First-principles data

## C2Cl16Si6 (P-1, triclinic), P = 1.5 GPa
r2SCAN+D3(BJ)-ATM results
remark: doubtful
hole mass (harmonic mean over directions): 2.973 m_e

## ε-tellurium(IV) iodide, under biaxial strain of -2.4% in the (001) plane
DFT-LDA results
remark: doubtful
hole mass (harmonic mean over directions): 1.381 m_e

## Rb4KNaBi2 (P-6m2)
r2SCAN+D4 results
remark: doubtful: the gap is so narrow that the bands may be inverted
hole mass (harmonic mean over directions): 1.271 m_e

## wurtzite gallium monoarsenide (P6_3mc, hexagonal), under biaxial strain of +3% in the (11-20) plane
TASK results
hole mass (harmonic mean over directions): 0.140 m_e
experimental value: unstrained GaAs (phase not stated): hole mass = 0.082 m_e (4 K)

## Ca3GeO5 (P-43m, cubic), under biaxial strain of -1.5% in the (001) plane
HSE results
remark: doubtful
hole mass (harmonic mean over directions): 2.228 m_e

## C18H4F4N4Te4 (P-1, triclinic)
r2SCAN+D3(BJ) results
hole mass (harmonic mean over directions): 2.019 m_e

## CdHgSi2P4 (I-4, tetragonal), lattice parameters set to MgHgSi2P4 values
r²SCAN results
hole mass (harmonic mean over directions): 0.278 m_e

## C6H14P4O4Te2 (P-1), +2.4% biaxial strain in the (001) plane, other dimensions held
r2SCAN+D3(BJ) results
remark: doubtful
hole mass (harmonic mean over directions): 2.729 m_e